| formula | system | functional | remark | ⁷¹Ga QCC (C_Q) [MHz] | asymmetry parameter η of the electric field gradient tensor |
|---|---|---|---|---|---|
| amorphous InGaZnO4 | Ga atom (bonded to 4 O; 1.63 Å from the defect) at an O vacancy (charge 0; the missing O was bonded to 2 Ga and 1 Zn; nearest metals Ga at 1.6 Å, Zn at 1.6 Å, Ga at 1.7 Å, Zn at 3.1 Å and In at 3.3 Å) | r²SCAN | such values missed their lab check; a learned potential made the glass | 7.5 | 0.11 |